Computed values

compound & symmetry & functional & wavelength (dip in reflectance) [nm] & reflectance (dip in reflectance) [%] \\
\hline
PdPtZn4 & C2/m, monoclinic & r2SCAN & 410 & 43 \\
LaRhBi & Pnma & r2SCAN & 630 & 41 \\
Sc2Cu2Ag & P4/mbm, tetragonal & r2SCAN & 550 & 41 \\
Hf3Ni12Sn & P4/mmm, tetragonal & r2SCAN & 450 & 54 \\
V3CrMn4 & P4/mmm, tetragonal & r2SCAN & 480 & 44 \\
La2Pt4Zn3Ga & P-4m2, tetragonal & r2SCAN & 510 & 45 \\
Y3SnB & Pm-3m, cubic & r2SCAN & 460 & 39 \\
AgNTe2 & Cmmm & r2SCAN+rVV10 & 410 & 14 \\
Ce2UOs3 & R-3m, rhombohedral & r2SCAN & 650 & 55 \\
NbS & P-6m2, hexagonal & r2SCAN & 660 & 28 \\
Zr2AuB2 & Cmmm & r2SCAN & 570 & 39 \\
ScPd2Si2 & P4/nmm, tetragonal & r2SCAN & 500 & 45 \\